{"compound": "K3Sm2ErO6", "space_group": "C2/m", "method": "r²SCAN", "conduction-band effective mass [m0]": 0.70}
{"compound": "KTlBr2", "space_group": "P4/mmm", "method": "r2SCAN+rVV10", "mn* parallel to the (001) plane [m0]": 0.26, "electron m* (∥ c) [m0]": 1.1}
{"compound": "C2H6OS", "space_group": "P2_1/c", "method": "r2SCAN+rVV10", "slope of Eg versus pressure [meV/GPa]": -169, "calculated V(dE_g/dV) [eV]": 1.62, "calculated logarithmic volume derivative of the minimum direct bandgap [eV]": 1.58, "bulk modulus of elasticity [GPa]": 9.6}
{"compound": "C12H12O4", "space_group": "C2/m", "method": "r2SCAN+rVV10", "energy above the hull (EAH) [meV/atom]": 392, "E_coh [eV atom⁻¹]": 4.82, "ρ_calc [g/cc]": 1.52}